First-principles data

Crystal, Space group, Case, Functional, Remark, Result
Ag2TiSbSe4, Imma, -, r²SCAN+rVV10, the magnetic order is undecided, largest site-resolved magnetic moment 0.92 μB; magnetisation μ_0M 0.07 T; absolute spin polarisation at the Fermi level 95 %; energy gain of the FM state over the most stable alternative spin configuration 0.0 meV per magnetic atom
Pt5Ga3, Cmmm, compare: mixture, RPBE, -, bandgap computed using the RPBE functional 0.00 eV
TiTaC2(10-14) surface, R-3m, slab: large, "learned potential, on a structure that it relaxed and DFT didn't", -, "machine-learning force field (MLFF) adsorption energy ΔE_ads of H at a geometry relaxed only with the MLFF 0.11 eV; machine-learning force field (MLFF) adsorption energy ΔE_ads of S at a geometry relaxed only with the MLFF -0.85 eV; adsorption energy of H relative to that of S from a machine-learned potential, on a structure relaxed with that potential rather than DFT 0.97 eV"
Ge11Si5O32, P-4, -, r2SCAN, -, "electron effective mass for density of states calculations 0.55 m0; m*_DOS,h 9.22 m0; minimum CB to CB+1 separation ΔE_min around the CBM 1.20 eV; electron effective mass in the lightest direction 0.53 m0; m*_e along the heaviest axis 0.57 m0; splitting between the spin-up and spin-down conduction band minima 0.00 eV"